Y-Pt-Al compound YPtAl [P-62m, #189] by DFT-PBEsol -> formation energy -1.12 eV per atom